Computed values

Compound	Symmetry	System	Method	Result
monoclinic Pb₄GeTe₅	#12	neutral Te monovacancy (VTe) (site 2 of 3), 30-atom cell	MS2	computed E_LUMO − E_HOMO 0.160 eV
cubic indium nitride	-	P-for-N substitution (PN), 1 in 16	DFT (LDA)	computed E_LUMO − E_HOMO 0.000 eV
trigonal In₅AlN₅As	#156	neutral interstitial In (Inᵢ), 36-atom cell	r²SCAN+rVV10	computed E_LUMO − E_HOMO 0.000 eV
hexagonal RbAuTe	#194	-	DFT (LDA)	computed E_LUMO − E_HOMO 0.000 eV
monoclinic B₇P₄AsSb₂	#8	neutral B monovacancy (VB) (site 5 of 7), 28-atom cell	hybrid DFT (HSE06)	computed E_LUMO − E_HOMO 0.000 eV
trigonal Bi₃Te₂Se	#164	Sb-for-Bi substitution (SbBi) (site 2 of 3), 1 in 18	r²SCAN+rVV10	computed E_LUMO − E_HOMO 0.000 eV
tetragonal In₂GaAsSb₂	#115	neutral In on the As site (InAs), 24-atom cell	hybrid DFT (HSE06)	computed E_LUMO − E_HOMO 0.000 eV
monoclinic MgCu₂P₂O₈	#5	-	r²SCANh	computed E_LUMO − E_HOMO 2.742 eV; maximum spin magnetic moment on a single atom 0.782 Bohr magnetons